Crystal	Case	Method	Remark	Result
O interstitial in low-density amorphous InGaZnO$_{4}$ (5.53 g/cm³)	at a site where it rests at charge 0 as a peroxide ion, with O bonded to Zn at 2.06 Å, Ga at 2.28 Å, In at 2.38 Å, and O bonded to Zn at 2.01 Å, In at 2.19 Å	HSE06	a learned potential made the glass; not checked against measurements, and a related check on crystals missed; the RPA puts such levels lower in energy; one site in one model	transition level below conduction band (0/-2) 0.87 eV
interstitial O in amorphous In-Zn-O with an In/Zn atomic ratio of 5/1	at a site where it rests at charge 0 as a peroxide ion, with O bonded to In at 2.12 Å, In at 2.19 Å, and O bonded to In at 2.18 Å, In at 2.42 Å	HSE06	a learned potential made the glass; not checked against measurements, and a related check on crystals missed; the RPA puts such levels lower in energy; one site in one model	transition level below conduction band (0/-2) 0.30 eV
amorphous gallium zinc oxide (5:1 Ga:Zn) with one O replaced by N	at an O site originally bonded to Ga at 1.81 Å, Ga at 1.92 Å, Zn at 2.02 Å	HISS	a learned potential made the glass; not checked against measurements, and a related check on crystals missed; a single hole may be bound too weakly; one site in one model	transition level below conduction band (+1/0) 2.13 eV; transition level below conduction band (0/-1) 1.98 eV; transition level above valence band (+1/0) 2.30 eV; transition level above valence band (0/-1) 2.45 eV
amorphous indium gallium oxide (1:5 In:Ga) with one O replaced by N	at an O site originally bonded to Ga at 1.84 Å, Ga at 1.85 Å, Ga at 2.14 Å	DD-PBE0	a learned potential made the glass; not checked against measurements, and a related check on crystals missed; a single hole may be bound too weakly; one site in one model	transition level below conduction band (+1/0) 1.59 eV; transition level below conduction band (0/-1) 1.13 eV; transition level above valence band (+1/0) 2.81 eV; transition level above valence band (0/-1) 3.27 eV
an O vacancy in amorphous In-Ga-Zn oxide (In:Ga:Zn = 2:3:1)	mean over 10 sites with 1 In + 2 Ga around the O site	HSE06	a learned potential made the glass; not checked against measurements; the RPA puts such levels lower in energy; some of its traps are shallow in r2SCAN, and may ionise in a larger cell	transition level below conduction band (+2/0, after any downhill hop at each charge) -0.08 eV